Computed values

Formula; Space group; Case; Method; Atomic volume [Å^3/atom]
AgHg2GaTe4; I-42m; -0.75% biaxial strain in the (001) plane; PBEsol; 32.0